HSE06 predicts that neutral V_{As} in In2CuAsTe2 (I-4m2) (30-atom supercell, referenced to the pure elements) (remark: doubtful: it includes the strain energy of another functional's geometry) has a defect formation enthalpy ΔHf of 3.25 eV.
HSE06 predicts that the (11-20) surface of Ir2Co3Ag (P3m1) (8.0 Å film) (remark: doubtful: it includes the strain energy of another functional's geometry) has an E_surf of 1.87 J m⁻².